Calculated properties

DFT (r2SCAN) gives an O atom (neighbours Ga at 1.82 Å (which has 3 O), Zn at 1.89 Å (4 O), Zn at 1.97 Å (4 O); 3.32 Å from the defect) at an O vacancy (charge +1; the missing O was bonded to 2 In and 1 Ga; nearest metals In at 2.0 Å, Ga at 2.0 Å, In at 2.7 Å, Ga at 2.9 Å and Zn at 3.3 Å) in amorphous InGaZnO4 of low density (5.53 g/cm³) (remark: a learned potential made the glass; this form is never the stable one in HSE06) a net s spin on the atom (in its PAW sphere) of 0.004 electrons and a net p spin on the atom (in its PAW sphere) of 0.063 electrons.